Crystal	Space group	Theory	Bulk modulus K [GPa]
HP-potassium triborate	#15	DFT (r2SCAN)	63